Calculated properties

Compound  Symmetry  Functional  Mean electron mass [m_e]
Al6P5Sb  C2  hybrid DFT (HSE06)  0.29
HgZn2SSe2  Cm  DFT (PBEsol)  0.06